Computed values

V(N) in cubic BN (space group F4̄3m) (charge 0, spin 1/2, about D2d symmetry, nucleus: B with 3 N at 1.53 to 1.60 Å, with the most spin, mean of 4 alike) was studied in DD-PBE0 on HSE06 geometries, where its isotropic hyperfine parameter a for ¹¹B equals 114 MHz, its ¹¹B anisotropic hyperfine constant b (A∥ = a + 2b) equals 13.5 MHz and its integrated spin magnetization in the atom's Voronoi volume equals 0.189 electrons.